DFT results

r²SCAN predicts that Ta4N5 (space group I4/m) has a volumetric mass density of 13.12 g/cc, a cohesive energy per atom of 7.43 eV/atom and a density of states at the Fermi energy of 0.16 per eV per atom.
r²SCAN gives HfZrB4 (space group Pmmm) an E_f of -1.07 eV/atom.
r²SCAN predicts that the (10-14) face of μ-Ta7Co6 has a surface energy of 2.98 J/m2.
r²SCAN predicts that Fe6CoGe (space group I4/mmm) has a B0 of 174 GPa.